Computed values

a single W adatom on Rh(111) with a quarter monolayer of O / r²SCAN+rVV10 (remark: this method missed its lab check on metal adatoms; the adatom is metastable, as it's lower once it enters or rearranges the surface; the slab's magnetism may be an artefact; the added element's arrangement is assumed) / adatom binding energy relative to the free atom (negative = bound) -5.078 eV
single Mn adatom on monolayer WSe2 under 1.5% of biaxial tension / rev-vdW-DF2 (remark: the same calculation in r2SCAN+rVV10 missed its lab check on metal adatoms; a closer site of lower spin may have been missed) / adatom binding energy relative to the free atom (negative = bound) -0.478 eV